Al₂RbF₇ (space group P2/m, No. 10) was studied in r2SCAN meta-GGA, where its shortest Al–F bond length equals 1.71 angstrom and its shortest Rb–F bond length equals 2.75 angstrom.